PBEsol predicts that Ca2CdSO6 in R-3 has an orientationally averaged effective hole mass (harmonic average) of 2.429 mₑ, a Voigt–Reuss–Hill shear modulus of 38.94 GPa, an aggregate Young's modulus Y (VRH) of 106.9 GPa, a ν_VRH of 0.373 and a polycrystalline P-wave velocity of 6.316 km/s. GFN1-xTB (tight binding) gives AgBrCl in #11 (+2% strain along the [010] axis, no transverse cell relaxation) (remark: doubtful: it relaxed to a cell whose proportions differ from the given one's by over 8%; without LO-TO splitting) an ω_max(Γ) of 201 cm⁻¹. SevenNet-0 (machine-learned potential) predicts that Ba3P2Se8 in #166 has a C11 of 22.12 GPa, a C12 of 38.77 GPa, a C13 of 10.10 GPa, a C33 of 27.87 GPa and a C44 of 3.66 GPa. PET-OMAD-S (machine-learned potential) predicts that Mg2STe in #156 (biaxially strained by +2.25% in the (0001) plane, cell otherwise fixed) (remark: without LO-TO splitting) has an ω_max(Γ) of 320 cm⁻¹.